Computed values

According to SevenNet-0+D3(BJ) (machine-learned potential), Rb5LiS6 (space group Amm2) (remark: doubtful: it relaxed to a cell whose proportions differ from the given one's by over 8%; without LO-TO splitting) has a highest phonon wavenumber at q = 0 (without LO–TO splitting) of 486 cm⁻¹.
According to PBEsol, a sheet of LuNbS6 (-1.5% in-plane uniaxial strain perpendicular to the shortest lattice vector) has a lateral strain ε_lat (in-plane) of 0.154 %.